Simulation summary

Mn3As in Cmcm was studied in LDA, where its gain of a non-collinear order over the lowest collinear one equals 14.2 meV per magnetic atom, its gain of a non-collinear order with the crystal held equals 14.2 meV per magnetic atom, its gain of the lowest order found, collinear or not, over the try's own equals 14.2 meV per magnetic atom, its angle between the nearest spins that lie on no one line equals 124 °, its net moment per magnetic atom with spins free to turn equals 0.22 μB and its magnetisation with spins free to turn equals 0.13 T. Within r2SCAN, KNaFe2AuO3 in C2 is found to have a gain of a non-collinear order over the lowest collinear one of 0.0 meV per magnetic atom, a gain of a non-collinear order with the crystal held of 0.0 meV per magnetic atom, a gain of a non-coplanar order over the lowest flat or collinear one of 0.0 meV per magnetic atom, a gain of the lowest order found, collinear or not, over the try's own of 0.0 meV per magnetic atom, a net moment per magnetic atom with spins free to turn of 0.42 μB and a magnetisation with spins free to turn of 0.07 T. Within r2SCAN, Mn2Ir in Pnma is found to have a gain of a non-collinear order over the lowest collinear one of 21.2 meV per magnetic atom, a gain of a non-collinear order with the crystal held of 16.4 meV per magnetic atom, a gain of a non-coplanar order over the lowest flat or collinear one of 0.0 meV per magnetic atom, a gain of the lowest order found, collinear or not, over the try's own of 21.2 meV per magnetic atom, an angle between the nearest spins that lie on no one line of 125 ° and a net moment per magnetic atom with spins free to turn of 0.00 μB. Within r2SCAN, antiperovskite Mn3HgN in Pm-3m is found to have a gain of a non-collinear order over the lowest collinear one of 37.1 meV per magnetic atom, a gain of a non-collinear order with the crystal held of 38.6 meV per magnetic atom, a gain of the lowest order found, collinear or not, over the try's own of 37.1 meV per magnetic atom, an angle between the nearest spins that lie on no one line of 108 °, a net moment per magnetic atom with spins free to turn of 1.25 μB and a magnetisation with spins free to turn of 0.64 T. Within r2SCAN+rVV10, MgMnTe3V in No. 188 is found to have a gain of a non-collinear order over the lowest collinear one of 0.0 meV per magnetic atom, a gain of a non-collinear order with the crystal held of 0.0 meV per magnetic atom, a gain of a non-coplanar order over the lowest flat or collinear one of 0.0 meV per magnetic atom, a gain of the lowest order found, collinear or not, over the try's own of 0.0 meV per magnetic atom, a net moment per magnetic atom with spins free to turn of 0.00 μB and a magnetisation with spins free to turn of 0.00 T.